DFT results

formula  space group  case  functional  result
orthorhombic W2Ag(001) surface  Fmmm  6.9 Å slab  DFT (r2SCAN)  nearest-neighbor distance averaged over all atoms 2.714 Å; separation of the film's two opposite outermost atomic planes 4.763 Å; shortest interatomic contact 2.714 Å
orthorhombic InGa2As3(100) surface  Imm2  6.1 Å slab  DFT-LDA  nearest-neighbor distance averaged over all atoms 2.460 Å; separation of the film's two opposite outermost atomic planes 4.679 Å; shortest interatomic contact 2.412 Å
rhombohedral Zn5S2Se2Te(11-20) surface  R3m  8.1 Å slab  DFT (PBE)  nearest-neighbor distance averaged over all atoms 2.374 Å; separation of the film's two opposite outermost atomic planes 7.101 Å; shortest interatomic contact 2.278 Å
trigonal BeZnO2(11-20) surface  P3m1  4.5 Å slab  DFT (PBE)  nearest-neighbor distance averaged over all atoms 1.668 Å; separation of the film's two opposite outermost atomic planes 3.224 Å; shortest interatomic contact 1.537 Å
orthorhombic HfZrTiN3(010) surface  Imm2  6.7 Å slab  DFT (PBEsol)  nearest-neighbor distance averaged over all atoms 2.142 Å; separation of the film's two opposite outermost atomic planes 4.607 Å; shortest interatomic contact 2.023 Å
AlN(10-10) surface  -  16.1 Å slab  DFT-LDA  nearest-neighbor distance averaged over all atoms 1.846 Å; separation of the film's two opposite outermost atomic planes 14.19 Å; shortest interatomic contact 1.760 Å
GaCo  -  slab model of the (110) surface, thickness of about 12 Å, with substitution of the outermost Ga by Ti  DFT (PBE)  nearest-neighbor distance averaged over all atoms 2.468 Å; thickness between the outermost atoms 10.47 Å; nearest-neighbour separation between a substitutional atom and the host film 2.508 Å
AlAs(110) surface  -  10.1 Å slab  DFT (PBE)  nearest-neighbor distance averaged over all atoms 2.464 Å; separation of the film's two opposite outermost atomic planes 8.551 Å; shortest interatomic contact 2.443 Å
orthorhombic CuAl7(110) surface  Pmmm  11.4 Å slab  DFT (PBEsol)  nearest-neighbor distance averaged over all atoms 2.714 Å; separation of the film's two opposite outermost atomic planes 9.463 Å; shortest interatomic contact 2.580 Å
trigonal ordered GaP0.5Sb0.5(11-20) surface  P3m1  4.1 Å slab  DFT (r2SCAN)  nearest-neighbor distance averaged over all atoms 2.368 Å; separation of the film's two opposite outermost atomic planes 2.949 Å; shortest interatomic contact 2.288 Å
FeB-type TiSi(001) surface  Pnma  9.9 Å slab  DFT-LDA  nearest-neighbor distance averaged over all atoms 2.429 Å; separation of the film's two opposite outermost atomic planes 9.040 Å; shortest interatomic contact 2.350 Å
hexagonal TiAs(11-20) surface  P6_3/mmc  9.0 Å slab  DFT (PBEsol)  nearest-neighbor distance averaged over all atoms 2.469 Å; separation of the film's two opposite outermost atomic planes 7.682 Å; shortest interatomic contact 2.411 Å